Calculated properties

C on the Si site at the Pnma NiSi(010)/bilayer graphene coincidence interface, area per solute 1.13 nm², commensurate at 4:21 surface cells, twist angle of 12.6°, in-plane strains of 2.4% and 1% in the graphene by r²SCAN+rVV10 (remark: not checked against measurements; an idealized interface, with no sites tried inside the graphene; a lower, rearranged form isn't counted) => free-surface segregation energy from a substitutional site in bulk NiSi (negative if bound) (solute on the NiSi fracture surface) -1.58 eV